HSE06 on r²SCAN geometries run on amorphous InGaZnO4 generated with a cooling rate of 3 K/ps, Ga atom (bonded to 4 O; 2.85 Å from the defect) at an O vacancy holding two H (charge 0; as two H on metals; the missing O was bonded to 2 In and 1 Zn; nearest metals In at 2.0 Å, In at 2.1 Å, Zn at 2.2 Å, Ga at 2.9 Å and Zn at 3.3 Å) (remark: such values missed their lab check; a learned potential made the glass) finished: gallium-71 quadrupolar coupling C_Q = 24.1 MHz